Computed values

Q: What does HSE06-D3(BJ)//r²SCAN+rVV10 with a ωB97M-V cluster correction give for the reaction O-H* + Al(OMe)3 → O-Al(OMe)2* + MeOH (first ligand exchange) on α-cristobalite SiO2(101) with a single-silanol surface concentration of 4.9 × 10¹⁴ cm⁻² (1.63 nm² cell) (remark: not checked against measurements)?
A: The adsorption energy E_ads of the reactant (negative = exothermic) is -1.90 eV, the energy of reaction ΔEr (reactants and products both separated) is -1.59 eV, the reaction energy ΔEr before product desorption, referenced to the separated reactants is -2.66 eV and the energy change on desorption of the product molecule (adsorbed → gas) is 1.07 eV.